| Crystal | Symmetry | Case | Functional | Remark | Result | measured |
|---|---|---|---|---|---|---|
| stannite Cu2CdSiTe4 | I-42m | Mn substituting for Cu, 1 in 8 | GGA-PBEsol | doubtful: the moment doesn't fit the electron count, so bands are partly filled on this k-mesh | net spin magnetization integrated over the cell 4.183 Bohr magnetons; maximum site-projected spin moment 3.634 Bohr magnetons | - |
| AgAlGeSe4 | I-4, no. 82 | neutral antisite Ag on the Se sublattice, 35 atoms per supercell | HSE | - | calculated widest band gap in the vicinity of the Fermi level 1.052 eV; calculated highest occupied to lowest unoccupied eigenvalue gap 0.000 eV | undoped AgAlGeSe4 (phase not stated): optical gap 2.02 eV (298 K) |
| BaAgSi | Immm, no. 71 | neutral Ba vacancy, 24-atom supercell, referenced to the pure elements | TM | doubtful: it includes the strain energy of another functional's geometry | E_f 3.50 eV | - |
| Au3Ag3In2 | P3m1, no. 156 | - | GGA-PBEsol | - | cell length a 2.950 Å; unit cell dimension c 19.78 Å; ρ 12.74 g/cm3; average nearest-neighbour interatomic distance 2.885 Å; min. internuclear distance 2.848 Å | - |
| NbTi5C6 | P-3m1, no. 164 | neutral O at an interstitial site, 48 atoms per supercell | GGA-PBEsol | - | D(E) averaged from about 0.4 eV below to about 0.4 eV above E_F 0.218 states/eV per atom | - |
| Sr2CuO2Br (11-20) | R-3m, no. 166 | 6.0 Å thick film | HSE | - | γ_surf 0.65 J m-2 | - |
| AgInSTe | Cc | - | MS1 | doubtful: it includes the strain energy of another functional's geometry | E_form -0.34 eV atom⁻¹ | - |
| NiAs-type IrSn | P63/mmc | Sb substituting for Ir, 5.56% Sb | GGA-PBEsol | - | D(E) averaged from about 0.4 eV below to about 0.4 eV above E_F 0.460 states/eV per atom | - |